Calculated properties

Tm$_{5}$Ni$_{6}$In$_{11}$ (space group Cmmm, No. 65) | PBE | formation energy -0.38 eV/atom
HfZrSiTa (space group Pm, No. 6) | rVV10 (remark: doubtful: it includes the strain energy of another functional's geometry) | formation energy -0.19 eV/atom
LaYSc$_{2}$O$_{6}$ (space group R3, No. 146) | RPBE | formation energy -3.32 eV/atom
NbWS$_{3}$Te (space group P3m1, No. 156) | LDA (remark: doubtful: it includes the strain energy of another functional's geometry) | formation energy -0.86 eV/atom